When Ta3Nb2WC6 (P3m1, #156) is calculated with PBEsol, the volume is 11 Å³ per atom.

When Pt2CuZn (I4/mmm, #139) is calculated with PET-OMAD-S (machine-learned potential), the bulk modulus is 195 GPa.

We ran MACE-MPA-0 (machine-learned potential) on Ni3AgSn3 (Cm, #8) and found that its formation energy is -0.1 eV per atom.

We ran PBEsol on Ag2Zn2AlGaSe6 (P1, #1) (under uniaxial strain of -1.5% in the [010] direction) (remark: doubtful: the gap is so narrow that the bands may be inverted) and found that its electron effective mass is 0.07 electron masses.

We ran rVV10 on Cd2Pb4I11Br (Pm, #6) (remark: without LO-TO splitting) and found that its highest zone-center phonon is 130 cm⁻¹.

When a 2D slab of vanadium(III) iodide is calculated with HSE06 (remark: doubtful: the run may have ended in a false, metastable or unconverged electronic or spin state), the work function is 5.9 eV.

We ran HSE06 on D022 titanium trialuminide and found that its volume is 16 Å³ per atom.

When VMnAl2 (P4/mmm, #123) (under biaxial strain of +3% in the (001) plane, other dimensions fixed) is calculated with PBEsol (remark: doubtful), the mean Fermi velocity is 2.710 10⁵ m/s.